Computed values

compound  theory  remark  result
SrBr₂(100) grown on Ge(111)  r²SCAN+rVV10  -  work of separation per unit area 0.713 J m⁻²; minimum interfacial distance 2.51 Å; interface dipole (ID) -0.576 eV
P-6m2 WC(10-10) on P63/mmc CaIn2P2(0001)  r²SCAN+rVV10 with HSE06 band edges  this method failed a lab check: a barrier's change between two metals on one substrate  electron Schottky barrier 1.25 eV; hole Schottky barrier -0.108 eV
Al host with Zr solute at T = 600 K  r²SCAN  -  excess volume per solute atom 9.44 Å3
P4/nmm LaSF(001) on P63/mmc MoSe2(0001)  r²SCAN+rVV10  -  work of separation per unit area 0.303 J m⁻²; minimum interfacial distance 3.53 Å; interface dipole (ID) 0.0715 eV
CoSi₂ in contact with CdZnTe₂(001)  r²SCAN  -  interface energy E_int 1.34 J m⁻²
Ag(110) grown on Mo₃Al₂C(110)  r²SCAN+rVV10  -  work of separation per unit area 2.80 J m⁻²; minimum interfacial distance 2.57 Å; work function of the film minus that of the substrate 0.0652 eV
OsP₂(101) grown on InP(100)  r²SCAN+rVV10  -  minimum interfacial distance 2.12 Å
Ni(111) grown on AlPO₄(0001)  r²SCAN+rVV10  -  minimum interfacial distance 1.97 Å; interface dipole (ID) -1.18 eV
CuInO₂(011̄2) grown on CdBr₂(0001) [4H polytype]  r²SCAN+rVV10  -  work of separation per unit area 0.348 J m⁻²; minimum interfacial distance 3.11 Å; interface dipole (ID) 0.455 eV
MoSeTe/MoSSe van der Waals heterostructure  HSE06 with r²SCAN's spin-orbit shift  -  theoretical band gap Eg of the bottom layer 1.94 eV; theoretical band gap Eg of the top layer 1.59 eV
TiSi in contact with GaAs(100)  r²SCAN with HSE06 band edges  this method failed a lab check: a barrier's change between two contacts on one III–V crystal; this method failed a lab check: a barrier's change between two nitrides or other such compounds on Si or Ge  electron Schottky barrier 0.615 eV; hole Schottky barrier 0.610 eV
PbHfO₃–SrZrO₃ heterointerface grown on PbHfO₃(001)  a dielectric-dependent hybrid+SOC  this method failed a lab check: barrier for electrons  conduction band lineup (second layer measured from the first layer) 1.22 eV